Calculated properties

ZrS (space group P6_3/mmc); r2SCAN+SOC; density of states within about 0.2 eV of the Fermi level: 0.387 states/eV per atom; mean Fermi velocity: 3.802 10⁵ m/s
Mn2CoNiP2(100) surface (space group Pmn2_1), 6.8 Å film; DFT (PBEsol); density of states within about 0.2 eV of the Fermi level: 0.734 states/eV per atom; spin polarisation near the Fermi level: -18.06 %; largest spin moment on one atom: 3.170 μB